Computed values

Compound & System & Functional & Remark & Result \\
\hline
amorphous InGaZnO4 with 6.9 OH per nm² & surface Ga atom (bonded to 4 O, and to S of the adsorbate; 2.4 Å below the adsorbate-free surface's top heavy atom) beside intact adsorbed EtSH, coverage 0.86 per nm² & r²SCAN+rVV10 & one small patch, and a learned potential made the glass; the surface is metastable, as it has a lower form & shortest bond length Ga-O 1.84 Å; longest bond length Ga-O 1.94 Å; bond length Ga-S (to the adsorbate) 2.65 Å \\
Al(iPr)3 adsorbed on α-cristobalite SiO2(101) with 4.9 single silanols per nm² & coverage 0.61 per nm², intact & rev-vdW-DF2//r²SCAN+rVV10 & the same calculation in r2SCAN+rVV10 missed its lab check & adsorption energy (negative if bound) -1.23 eV \\